* Sr3V2O8 (space group R-3m): the Bethe-Salpeter equation for an X-ray absorption spectrum (on r2SCAN's bands) (remark: at one of O's 2 sites) BSE-calculated cross-section σ at the first peak of the oxygen K-edge NEXAFS spectrum 2.03 Mb
* KSrPO4 (space group Pnma): the Bethe-Salpeter equation for an X-ray absorption spectrum (on r2SCAN's bands) (remark: at one of O's 3 sites) BSE-calculated cross-section σ at the first peak of the oxygen K-edge NEXAFS spectrum 2.84 Mb
* Al4TiO8 (space group C2/m): the Bethe-Salpeter equation for an X-ray absorption spectrum (on r2SCAN's bands) (remark: at one of O's 4 sites) BSE-calculated cross-section σ at the first peak of the oxygen K-edge NEXAFS spectrum 1.85 Mb